Simulation summary

compound & symmetry & case & method & remark & mean radial displacement of the defect's first coordination shell (positive outward) [Å] & maximum host-atom displacement [Å] \\
\hline
trigonal MgCd₅S₄Te₂ & P3m1, trigonal & neutral Te vacancy defect (Vac_Te) (next to 1 Cd and 3 Mg), 36-atom cell & HSE06 & - & -0.490 & 1.040 \\
hexagonal Sc₄GaC₂Bi & P6̄m2, hexagonal & neutral Bi vacancy defect (Vac_Bi), 32-atom cell & r2SCAN & - & -0.003 & 0.239 \\
triclinic WSe₆ICl₆ & P1̄, triclinic & neutral Se vacancy defect (Vac_Se) (site 3 of 3), 28-atom cell & r2SCAN+D3(BJ) & - & -0.913 & 1.845 \\
cubic ScNi₄Au & F4̄3m, cubic & neutral Sc vacancy defect (Vac_Sc), 24-atom cell & r2SCAN & - & -0.020 & 0.063 \\
SrAg8Ga4 & C2/m & neutral Ag vacancy (14-fold site), 26-atom cell & r2SCAN & - & -0.021 & 0.080 \\
tetragonal CuInSn & P4/nmm, tetragonal & neutral antisite Cu on the In sublattice (Cu_In), 24-atom cell & r2SCAN & - & -0.032 & 0.189 \\
orthorhombic Pt₂PdGe & Fmmm, orthorhombic & neutral Pd vacancy defect (Vac_Pd), 32-atom cell & r2SCAN & - & -0.069 & 0.229 \\
hexagonal WMo₃S₈ & P6̄m2, hexagonal & neutral Mo vacancy defect (Vac_Mo) (site 2 of 2), 48-atom cell & r2SCAN+D3(BJ) & - & 0.002 & 0.044 \\
rhombohedral Hf₄O & R3̄, rhombohedral & neutral O vacancy defect (Vac_O) (site 2 of 2), 30-atom cell & r2SCAN & - & -0.010 & 0.049 \\
monoclinic PtGeS₂Se & C2/m, monoclinic & neutral S vacancy defect (Vac_S) (2-fold site), 30-atom cell & r2SCAN+rVV10 & - & -0.175 & 0.227 \\
monoclinic K₂Zn₃O₄ & C2/c, monoclinic & neutral Zn vacancy defect (Vac_Zn) (site 1 of 2), 36-atom cell & r2SCAN & - & 0.413 & 0.529 \\
monoclinic Ga₄Al₃N₅P₂ & Cm, monoclinic & neutral N vacancy defect (Vac_N) (site 5 of 5), 28-atom cell & r2SCAN & - & -0.088 & 0.378 \\
rhombohedral K₂SrSnCl₆ & R3, rhombohedral & neutral antisite Sr on the K sublattice (Sr_K) (site 1 of 2), 30-atom cell & r2SCAN & - & -0.275 & 1.000 \\
orthorhombic Y₅Pd₂Ag & Fmmm, orthorhombic & neutral Y vacancy defect (Vac_Y) (3-fold site), 32-atom cell & r2SCAN & - & 0.093 & 0.635 \\
tetragonal Ti₂Ir & I4/mmm, tetragonal & neutral Ir vacancy defect (Vac_Ir), 27-atom cell & r2SCAN & - & -0.071 & 0.072 \\
Au2In6Sn & P-3m1 & neutral Sn vacancy, 36-atom cell & r2SCAN & - & -0.323 & 0.416 \\
tetragonal Ba₂TaO₄ & I4/mmm, tetragonal & neutral Ta vacancy defect (Vac_Ta), 35-atom cell & PBEsol & - & 0.233 & 0.399 \\
orthorhombic TaMoSe₃Te & Pmm2, orthorhombic & neutral Mo vacancy defect (Vac_Mo) (next to 4 Se and 2 Te), 24-atom cell & r2SCAN+rVV10 & doubtful: the cells may differ in a second way, such as a distortion that only some of them made, so their differences needn't come from the stated change & 0.122 & 0.674 \\
MgHf3N4 & Pm-3m & neutral Mg vacancy, 32-atom cell & r2SCAN & - & 0.093 & 0.093 \\
cubic CuInGa₄O₈ & F4̄3m, cubic & neutral antisite Cu on the Ga sublattice (Cu_Ga), 28-atom cell & r2SCAN & - & 0.092 & 0.203 \\
Zr3TiO8 & I-42m & neutral Zr vacancy (8-fold site), 24-atom cell & r2SCAN & - & 0.208 & 0.474 \\
In7P5Sb2 & R3m & neutral In vacancy (site 2 of 7), 42-atom cell & r2SCAN & - & -0.082 & 0.276 \\
In5GaP3As3 & Pm & neutral In vacancy (site 2 of 5), 24-atom cell & r2SCAN & - & -0.238 & 0.327 \\
orthorhombic AuHS & Aem2, orthorhombic & neutral Au vacancy defect (Vac_Au), 48-atom cell & r2SCAN+D3(BJ) & - & -0.238 & 0.292 \\